First-principles data

We ran hybrid DFT (HSE06) on Li4Mg5Zn16Se21Cl4 [I-4m2] and found that its computed direct gap E_g^dir is 2.70 eV.
When Al2Te2Se [Pm, #6] is calculated with r2SCAN+rVV10, the formation enthalpy is -0.7 eV atom⁻¹.